First-principles data

formula	system	method	remark	result
gaseous NbCl	-	ωB97M-V//PBE0-D3(BJ)	-	multiplicity of the most stable spin state 5
gaseous OsBr4⁻	anion of: osmium tetrabromide	ωB97M-V//ωB97X-D3(BJ)	-	GS spin multiplicity 4
gaseous Re(NH2)	name: amidorhenium	ωB97M-V//ωB97X-D3(BJ)	-	GS spin multiplicity 5
gaseous SCl3⁺	cation of: sulfur trichloride	ωB97M-V//ωB97X-D3(BJ)	-	GS spin multiplicity 1
gaseous Ge2⁻	anion of: digermanium	ωB97M-V//ωB97X-D3(BJ)	-	GS spin multiplicity 2
gaseous GeCl⁻	anion of: chlorogermylidyne radical	ωB97M-V//ωB97X-D3(BJ)	-	GS spin multiplicity 3
gaseous PtBr(CO)⁻	anion of: bromo(carbonyl)platinum	ωB97M-V//ωB97X-D3(BJ)	-	GS spin multiplicity 1
gaseous Ge(OiPr)2	-	ωB97M-V//PBE0-D3(BJ)	-	multiplicity of the most stable spin state 1
gaseous InMe(CF3)⁺	cation of: methyl(trifluoromethyl)indium	ωB97M-V//ωB97X-D3(BJ)	-	GS spin multiplicity 1
gaseous S3	name: trisulfur	ωB97M-V//ωB97X-D3(BJ)	-	GS spin multiplicity 1
gaseous BCl(PH3)	name: chloro(phosphine)boron	ωB97M-V//ωB97X-D3(BJ)	a ground state's spin is unsure; the neutral has a lower form	GS spin multiplicity 1
gaseous TaMe2	-	ωB97M-V//PBE0-D3(BJ)	a ground state's spin is unsure	multiplicity of the most stable spin state 2
gaseous MoH(CO)3⁺	cation of: tricarbonylhydridomolybdenum	ωB97M-V//ωB97X-D3(BJ)	-	GS spin multiplicity 1
gaseous RhF2Cl	name: chlorodifluororhodium	ωB97M-V//ωB97X-D3(BJ)	-	GS spin multiplicity 3
gaseous Ir(acac)(cod)	acac: acetylacetonate, cod: 1,5-cyclooctadiene	ωB97M-V//PBE0-D3(BJ)	-	ground-state spin degeneracy, 2S+1 1
gaseous PH(SiH3)⁺	rearranged, cation of: hydrido(silyl)phosphorus	ωB97M-V//ωB97X-D3(BJ)	-	GS spin multiplicity 1
gaseous MnCl(CO)4⁺	cation of: tetracarbonylchloromanganese	ωB97M-V//ωB97X-D3(BJ)	-	GS spin multiplicity 6
gaseous Co(acac)3⁻	anion of: tris(acetylacetonato)cobalt	ωB97M-V//ωB97X-D3(BJ)	-	GS spin multiplicity 4
gaseous TaI3⁺	cation of: tantalum triiodide	ωB97M-V//ωB97X-D3(BJ)	-	GS spin multiplicity 2
gaseous IrCl4	-	ωB97M-V//PBE0-D3(BJ)	a ground state's spin is unsure	multiplicity of the most stable spin state 4
gaseous B(OiPr)	name: isopropoxoboron	ωB97M-V//ωB97X-D3(BJ)	-	GS spin multiplicity 1
gaseous TaH2Cl⁻	anion of: chlorodihydridotantalum	ωB97M-V//ωB97X-D3(BJ)	a ground state's spin is unsure	GS spin multiplicity 4
gaseous SeH⁺	cation of: selenium monohydride	ωB97M-V//ωB97X-D3(BJ)	-	GS spin multiplicity 3
gaseous Bi(OMe)2⁻	anion of: dimethoxobismuth	ωB97M-V//ωB97X-D3(BJ)	-	GS spin multiplicity 1
gaseous W(NH2)Cl4	-	ωB97M-V//ωB97X-D3(BJ)	-	GS spin multiplicity 2
gaseous SiMe(OMe)	name: methoxo(methyl)silicon	ωB97M-V//ωB97X-D3(BJ)	-	GS spin multiplicity 1
gaseous NiS⁻	anion of: nickel monosulfide	ωB97M-V//ωB97X-D3(BJ)	a ground state's spin is unsure	GS spin multiplicity 2
gaseous IrO2Br	name: bromodioxoiridium	ωB97M-V//ωB97X-D3(BJ)	-	GS spin multiplicity 1
gaseous Ta(SH)⁻	anion of: (sulfanyl)tantalum	ωB97M-V//ωB97X-D3(BJ)	-	GS spin multiplicity 4
gaseous Ru(chd)⁺	cation of: (1,3-cyclohexadiene)ruthenium	ωB97M-V//ωB97X-D3(BJ)	-	GS spin multiplicity 2
gaseous MoCl(OMe)⁻	anion of: chloro(methoxo)molybdenum	ωB97M-V//ωB97X-D3(BJ)	-	GS spin multiplicity 6
gaseous MoO(Me-amd)⁺	cation of: (N,N'-dimethylacetamidinato)oxomolybdenum	ωB97M-V//ωB97X-D3(BJ)	-	GS spin multiplicity 1